First-principles data

r²SCAN with HSE06 band edges predicts that Ca replacing La (CaLa) in lanthanum magnesium nickel oxide (La2MgNiO6) (R-3, No. 148) has a ZPL energy for electron capture by the 0 charge state of 2.29 eV, a relaxation energy E_rel (electron capture, initial charge 0) of 0.58 eV, a mean phonon energy of the q → q − 1 electron-capture transition with q = 0 of 51 meV, a S (Huang–Rhys, lower bound) for e⁻ capture at q = 0 of 11.3, a classical NMP barrier (e⁻ capture, initial charge state 0) of 1.28 eV and a PL peak position for radiative electron capture by the 0 charge state of 1.72 eV.